Calculated properties

| compound | symmetry | system | theory | remark | result |
|---|---|---|---|---|---|
| L12 Al3Zr | Pm-3m | Fuchs–Sondheimer p = 0, no grain-boundary scattering, averaged over orientations | r²SCAN+SOC + a Boltzmann size-effect model | not checked against measurements; its bulk resistivity comes from a calculation that missed its lab check | resistivity at 295 K for a film thickness of 5 nm 19.0 uOhm cm; resistivity at 295 K for a film thickness of 10 nm 14.5 uOhm cm; resistivity at 295 K for a film thickness of 20 nm 12.1 uOhm cm; resistivity at 295 K for a film thickness of 50 nm 10.7 uOhm cm |
| CaPd2P2 | I4/mmm | (111)-oriented single crystal, current in the (111) plane at 90° to [1-10], completely diffuse boundary scattering at the surfaces | r²SCAN + a Boltzmann size-effect model | not checked against measurements; its bulk resistivity comes from a calculation that missed its lab check | resistivity at 295 K for a film thickness of 5 nm 20.3 uOhm cm; resistivity at 295 K for a film thickness of 10 nm 16.8 uOhm cm; resistivity at 295 K for a film thickness of 20 nm 15.0 uOhm cm |
| Ti2SnC MAX phase | - | monocrystalline with (11-20) top facet, current flow along [1-100], zero surface specularity | r²SCAN + a Boltzmann size-effect model | not checked against measurements; its bulk resistivity comes from a calculation that missed its lab check | resistivity at 295 K for a film thickness of 5 nm 21.6 uOhm cm; resistivity at 295 K for a film thickness of 10 nm 16.6 uOhm cm; resistivity at 295 K for a film thickness of 20 nm 13.7 uOhm cm |
| SrCu2Ga | R-3m | averaged over orientations, single crystal with fully diffuse surfaces | RPBE + a Boltzmann size-effect model | not checked against measurements; its bulk resistivity comes from a calculation that missed its lab check | resistivity at 295 K for a film thickness of 5 nm 49.6 uOhm cm; resistivity at 295 K for a film thickness of 10 nm 39.4 uOhm cm; resistivity at 295 K for a film thickness of 20 nm 34.1 uOhm cm; resistivity at 295 K for a film thickness of 50 nm 31.1 uOhm cm |
| θ-TaN | - | (0001)-oriented single crystal, current in the (0001) plane at 90° to [11-20], completely diffuse boundary scattering at the surfaces | r²SCAN + a Boltzmann size-effect model | not checked against measurements; its bulk resistivity comes from a calculation that missed its lab check | resistivity at 295 K for a film thickness of 5 nm 152 uOhm cm; resistivity at 295 K for a film thickness of 10 nm 99.7 uOhm cm; resistivity at 295 K for a film thickness of 20 nm 68.4 uOhm cm |
| SrNi3Ge2 | P6_3/mmc | monocrystalline with (0001) top facet, current flow along [11-20], zero surface specularity | r²SCAN + a Boltzmann size-effect model | not checked against measurements; its bulk resistivity comes from a calculation that missed its lab check | resistivity at 295 K for a film thickness of 5 nm 10.4 uOhm cm; resistivity at 295 K for a film thickness of 10 nm 9.41 uOhm cm; resistivity at 295 K for a film thickness of 20 nm 8.93 uOhm cm |
| CsCl-type RhAl | - | Fuchs–Sondheimer p = 0, no grain-boundary scattering, averaged over orientations | PBEsol + a Boltzmann size-effect model | not checked against measurements; its bulk resistivity comes from a calculation that missed its lab check | resistivity at 295 K for a film thickness of 5 nm 19.5 uOhm cm; resistivity at 295 K for a film thickness of 10 nm 12.8 uOhm cm; resistivity at 295 K for a film thickness of 20 nm 8.97 uOhm cm; resistivity at 295 K for a film thickness of 50 nm 6.28 uOhm cm |
| Al2CuMg | Cmcm | (011) top surface, current in that plane and perpendicular to [100], single crystal with fully diffuse surfaces | r²SCAN + a Boltzmann size-effect model | not checked against measurements; its bulk resistivity comes from a calculation that missed its lab check | resistivity at 295 K for a film thickness of 5 nm 23.6 uOhm cm; resistivity at 295 K for a film thickness of 10 nm 16.0 uOhm cm; resistivity at 295 K for a film thickness of 20 nm 11.7 uOhm cm |
| B19 AuCd | Pmma | averaged over orientations, single crystal with fully diffuse surfaces | r²SCAN + a Boltzmann size-effect model | not checked against measurements; its bulk resistivity comes from a calculation that missed its lab check | resistivity at 295 K for a film thickness of 5 nm 16.4 uOhm cm; resistivity at 295 K for a film thickness of 10 nm 12.2 uOhm cm; resistivity at 295 K for a film thickness of 20 nm 9.91 uOhm cm; resistivity at 295 K for a film thickness of 50 nm 8.54 uOhm cm |
| Ti2InC MAX phase | - | (10-11)-oriented single crystal, current in the (10-11) plane at 90° to [-12-10], completely diffuse boundary scattering at the surfaces | r²SCAN + a Boltzmann size-effect model | not checked against measurements; its bulk resistivity comes from a calculation that missed its lab check | resistivity at 295 K for a film thickness of 5 nm 111 uOhm cm; resistivity at 295 K for a film thickness of 10 nm 78.1 uOhm cm; resistivity at 295 K for a film thickness of 20 nm 60.1 uOhm cm |
| B19 WIr | - | (111)-oriented single crystal, current in the (111) plane at 90° to [1-10], completely diffuse boundary scattering at the surfaces | r²SCAN + a Boltzmann size-effect model | not checked against measurements; its bulk resistivity comes from a calculation that missed its lab check | resistivity at 295 K for a film thickness of 5 nm 19.8 uOhm cm; resistivity at 295 K for a film thickness of 10 nm 15.8 uOhm cm; resistivity at 295 K for a film thickness of 20 nm 13.6 uOhm cm |
| D022 HfGa3 | I4/mmm | (111) top surface, current along [1-10], single crystal with fully diffuse surfaces | r²SCAN + a Boltzmann size-effect model | not checked against measurements; its bulk resistivity comes from a calculation that missed its lab check | resistivity at 295 K for a film thickness of 5 nm 18.5 uOhm cm; resistivity at 295 K for a film thickness of 10 nm 14.9 uOhm cm; resistivity at 295 K for a film thickness of 20 nm 13.0 uOhm cm |
| CrB-type ZrSi | - | (101)-oriented single crystal, current in the (101) plane at 90° to [10-1], completely diffuse boundary scattering at the surfaces | r²SCAN + a Boltzmann size-effect model | not checked against measurements; its bulk resistivity comes from a calculation that missed its lab check | resistivity at 295 K for a film thickness of 5 nm 28.3 uOhm cm; resistivity at 295 K for a film thickness of 10 nm 21.8 uOhm cm; resistivity at 295 K for a film thickness of 20 nm 18.0 uOhm cm |
| L12 MgAg3 | - | monocrystalline with (110) top facet, current flow along [001], zero surface specularity | r²SCAN + a Boltzmann size-effect model | not checked against measurements; its bulk resistivity comes from a calculation that missed its lab check | resistivity at 295 K for a film thickness of 5 nm 11.8 uOhm cm; resistivity at 295 K for a film thickness of 10 nm 7.62 uOhm cm; resistivity at 295 K for a film thickness of 20 nm 5.31 uOhm cm |
| CaCu5-type YCu5 | P6/mmm | (10-11) top surface, current in that plane and perpendicular to [-12-10], single crystal with fully diffuse surfaces | r²SCAN + a Boltzmann size-effect model | not checked against measurements; its bulk resistivity comes from a calculation that missed its lab check | resistivity at 295 K for a film thickness of 5 nm 23.0 uOhm cm; resistivity at 295 K for a film thickness of 10 nm 15.8 uOhm cm; resistivity at 295 K for a film thickness of 20 nm 12.1 uOhm cm |
| alpha′-Ag3In | Pm-3m | Fuchs–Sondheimer p = 0, no grain-boundary scattering, averaged over orientations | RPBE + a Boltzmann size-effect model | not checked against measurements; its bulk resistivity comes from a calculation that missed its lab check | resistivity at 295 K for a film thickness of 5 nm 15.9 uOhm cm; resistivity at 295 K for a film thickness of 10 nm 11.6 uOhm cm; resistivity at 295 K for a film thickness of 20 nm 9.18 uOhm cm; resistivity at 295 K for a film thickness of 50 nm 7.73 uOhm cm |
| Au3In | Pmmn | (101) top surface, current in that plane and perpendicular to [010], single crystal with fully diffuse surfaces, with the a axis shorter than b | r²SCAN + a Boltzmann size-effect model | not checked against measurements; its bulk resistivity comes from a calculation that missed its lab check | resistivity at 295 K for a film thickness of 5 nm 21.1 uOhm cm; resistivity at 295 K for a film thickness of 10 nm 16.0 uOhm cm; resistivity at 295 K for a film thickness of 20 nm 13.4 uOhm cm |
| C40 NbSi2 | P6_222 | monocrystalline with (11-20) top facet, current flow along [0001], zero surface specularity | r²SCAN + a Boltzmann size-effect model | not checked against measurements; its bulk resistivity comes from a calculation that missed its lab check | resistivity at 295 K for a film thickness of 5 nm 31.4 uOhm cm; resistivity at 295 K for a film thickness of 10 nm 26.1 uOhm cm; resistivity at 295 K for a film thickness of 20 nm 23.5 uOhm cm |
| L10 PtZn | P4/mmm | monocrystalline with (001) top facet, current flow along [100], zero surface specularity | r²SCAN + a Boltzmann size-effect model | not checked against measurements; its bulk resistivity comes from a calculation that missed its lab check | resistivity at 295 K for a film thickness of 5 nm 20.1 uOhm cm; resistivity at 295 K for a film thickness of 10 nm 12.6 uOhm cm; resistivity at 295 K for a film thickness of 20 nm 8.27 uOhm cm |
| B2 ScRu | Pm-3m | Fuchs–Sondheimer p = 0, no grain-boundary scattering, averaged over orientations | r²SCAN + a Boltzmann size-effect model | not checked against measurements; its bulk resistivity comes from a calculation that missed its lab check | resistivity at 295 K for a film thickness of 5 nm 13.9 uOhm cm; resistivity at 295 K for a film thickness of 10 nm 10.3 uOhm cm; resistivity at 295 K for a film thickness of 20 nm 8.44 uOhm cm; resistivity at 295 K for a film thickness of 50 nm 7.34 uOhm cm |
| ScCu2 | I4/mmm | (101)-oriented single crystal, current in the (101) plane at 90° to [010], completely diffuse boundary scattering at the surfaces | r²SCAN + a Boltzmann size-effect model | not checked against measurements; its bulk resistivity comes from a calculation that missed its lab check | resistivity at 295 K for a film thickness of 5 nm 30.4 uOhm cm; resistivity at 295 K for a film thickness of 10 nm 22.4 uOhm cm; resistivity at 295 K for a film thickness of 20 nm 18.2 uOhm cm |
| hcp Ca | - | (10-11)-oriented single crystal, current in the (10-11) plane at 90° to [-12-10], completely diffuse boundary scattering at the surfaces | r²SCAN + a Boltzmann size-effect model | - | resistivity at 295 K for a film thickness of 5 nm 23.5 uOhm cm; resistivity at 295 K for a film thickness of 10 nm 15.9 uOhm cm; resistivity at 295 K for a film thickness of 20 nm 11.7 uOhm cm |
| Ni5Al3 | Cmmm | (011) top surface, in-plane current perpendicular to [100], single crystal, fully diffuse surfaces, setting with a < b | r²SCAN + a Boltzmann size-effect model | not checked against measurements; its bulk resistivity comes from a calculation that missed its lab check | resistivity at 295 K for a film thickness of 5 nm 33.7 uOhm cm; resistivity at 295 K for a film thickness of 10 nm 25.7 uOhm cm; resistivity at 295 K for a film thickness of 20 nm 21.3 uOhm cm |
| Hf2Si | I4/mcm | Fuchs–Sondheimer p = 0, no grain-boundary scattering, averaged over orientations | r²SCAN+SOC + a Boltzmann size-effect model | not checked against measurements; its bulk resistivity comes from a calculation that missed its lab check | resistivity at 295 K for a film thickness of 5 nm 54.8 uOhm cm; resistivity at 295 K for a film thickness of 10 nm 41.7 uOhm cm; resistivity at 295 K for a film thickness of 20 nm 34.7 uOhm cm; resistivity at 295 K for a film thickness of 50 nm 30.4 uOhm cm |
| CaNi2Si | P6_3/mmc | Fuchs–Sondheimer p = 0, no grain-boundary scattering, averaged over orientations | PBEsol + a Boltzmann size-effect model | not checked against measurements; its bulk resistivity comes from a calculation that missed its lab check | resistivity at 295 K for a film thickness of 5 nm 34.7 uOhm cm; resistivity at 295 K for a film thickness of 10 nm 26.1 uOhm cm; resistivity at 295 K for a film thickness of 20 nm 21.5 uOhm cm; resistivity at 295 K for a film thickness of 50 nm 18.8 uOhm cm |
| ScGe2 | Cmcm | averaged over orientations, single crystal with fully diffuse surfaces | RPBE + a Boltzmann size-effect model | not checked against measurements; its bulk resistivity comes from a calculation that missed its lab check | resistivity at 295 K for a film thickness of 5 nm 35.1 uOhm cm; resistivity at 295 K for a film thickness of 10 nm 28.1 uOhm cm; resistivity at 295 K for a film thickness of 20 nm 24.6 uOhm cm; resistivity at 295 K for a film thickness of 50 nm 22.6 uOhm cm |
| LiAg2Al | Fm-3m | (110)-oriented single crystal, current in the (110) plane at 90° to [1-10], completely diffuse boundary scattering at the surfaces | r²SCAN + a Boltzmann size-effect model | not checked against measurements; its bulk resistivity comes from a calculation that missed its lab check | resistivity at 295 K for a film thickness of 5 nm 10.9 uOhm cm; resistivity at 295 K for a film thickness of 10 nm 8.18 uOhm cm; resistivity at 295 K for a film thickness of 20 nm 6.57 uOhm cm |
| half-Heusler MgPdSb | - | monocrystalline with (001) top facet, current flow along [110], zero surface specularity | r²SCAN + a Boltzmann size-effect model | not checked against measurements; its bulk resistivity comes from a calculation that missed its lab check | resistivity at 295 K for a film thickness of 5 nm 21.1 uOhm cm; resistivity at 295 K for a film thickness of 10 nm 16.0 uOhm cm; resistivity at 295 K for a film thickness of 20 nm 13.1 uOhm cm |
| CrB-type YSi | - | (110)-oriented single crystal, current in the (110) plane at 90° to [001], completely diffuse boundary scattering at the surfaces | r²SCAN + a Boltzmann size-effect model | not checked against measurements; its bulk resistivity comes from a calculation that missed its lab check | resistivity at 295 K for a film thickness of 5 nm 69.3 uOhm cm; resistivity at 295 K for a film thickness of 10 nm 56.3 uOhm cm; resistivity at 295 K for a film thickness of 20 nm 49.6 uOhm cm |
| hcp Ru | P63/mmc | (10-11) top surface, current along [-12-10], single crystal with fully diffuse surfaces | r²SCAN + a Boltzmann size-effect model | - | resistivity at 295 K for a film thickness of 5 nm 11.4 uOhm cm; resistivity at 295 K for a film thickness of 10 nm 9.34 uOhm cm; resistivity at 295 K for a film thickness of 20 nm 8.15 uOhm cm |
| Cu3Au-type HfRh3 | - | Fuchs–Sondheimer p = 0, no grain-boundary scattering, averaged over orientations | r²SCAN+SOC + a Boltzmann size-effect model | not checked against measurements; its bulk resistivity comes from a calculation that missed its lab check | resistivity at 295 K for a film thickness of 5 nm 19.5 uOhm cm; resistivity at 295 K for a film thickness of 10 nm 15.7 uOhm cm; resistivity at 295 K for a film thickness of 20 nm 13.6 uOhm cm; resistivity at 295 K for a film thickness of 50 nm 12.4 uOhm cm |
| phi-AgIn2 | - | (100)-oriented single crystal, current in the (100) plane at 90° to [001], completely diffuse boundary scattering at the surfaces | r²SCAN + a Boltzmann size-effect model | not checked against measurements; its bulk resistivity comes from a calculation that missed its lab check | resistivity at 295 K for a film thickness of 5 nm 24.3 uOhm cm; resistivity at 295 K for a film thickness of 10 nm 18.6 uOhm cm; resistivity at 295 K for a film thickness of 20 nm 15.5 uOhm cm |